Computed values

Task: estimate the PBEsol on HSE06 geometries result for F incorporated on the O sublattice adjacent to Si incorporated on the Zr sublattice (F_O–Si_Zr) in monoclinic ZrO₂ (P2₁/c, #14) (charge 0, spin 1/2, on the O site with 4 Zr at a mean 2.21 Å, about C1 symmetry, nucleus: Zr with 7 O at 2.05 to 2.28 Å, 3.43 Å from the atom with the most spin) (remark: this charge is never the stable one).
Answer: quadrupole coupling eQVzz/h of ⁹¹Zr -18.0 MHz and net spin on the atom (in its Voronoi cell) 0.014 electrons

Task: estimate the PBEsol on HSE06 geometries result for Sr incorporated on the Hf sublattice adjacent to an interstitial H atom (Sr_Hf–Hᵢ) in HfZrO₄ (Pc, #7) (polar orthorhombic phase, Hf and Zr in alternate (001) planes, charge 0, spin 1/2, about C1 symmetry, nucleus: Zr with 7 O at 2.02 to 2.29 Å, 4.02 Å from the atom with the most spin) (remark: this charge is never the stable one).
Answer: quadrupole coupling eQVzz/h of ⁹¹Zr 24.7 MHz and net spin on the atom (in its Voronoi cell) 0.010 electrons